DFT results

We ran HSE06 on r2SCAN+rVV10 geometries on a (111) slab in vacuum with 3 cation layers cleaved from bulk cubic HfO$_2$ (space group P$\bar{4}$3m) (bare, held to its symmetry) (remark: not checked against measurements; keeps its phase only while its symmetry is held) and found that its surface energy (mean of both faces) is 1.12 J/m², its energy relative to the bulk monoclinic (P21/c) phase is 701.9 meV per cation and its magnitude of the difference between its faces' vacuum levels is 0.03 eV.
We ran r2SCAN+rVV10 on a free-standing (-111) film of 2 cation layers cut from monoclinic (P21/c) Hf0.5Zr0.5O2 (Hf and Zr in alternate planes, with 4 H2O taken up on each face per 44 Å² cell) (remark: this method missed its lab check) and found that its surface energy (mean of both faces, relative to the crystal and free H2O at 0 K) is -0.40 J/m² and its energy change from the bare film (per H2O taken up, negative if favorable) is -1.224 eV.
We ran r2SCAN on r2SCAN+rVV10 geometries on a substrate-free ZrO$_2$ film 8 cation layers thick, cut parallel to the (110) plane of the monoclinic P21/c crystal (in-plane lattice relaxed, with areas as cut, bare) (remark: not checked against measurements) and found that its surface energy (mean of both faces) is 1.45 J/m², its energy relative to the bulk monoclinic (P21/c) phase is 435.6 meV per cation and its magnitude of the difference between its faces' vacuum levels is 0.00 eV.
We ran LDA on r2SCAN+rVV10 geometries on a free-standing (001) film of 10 cation layers cut from rutile (P42/mnm) TiO2 (2×2 cell, with 4 × (O replaced by NH) on each face per 84 Å² cell) (remark: not checked against measurements) and found that its surface energy (mean of both faces, relative to the crystal and free NH3 and H2O at 0 K) is 2.32 J/m² and its energy change from the bare film (per O replaced by NH, taking up NH3 and giving off H2O, negative if favorable) is 0.958 eV.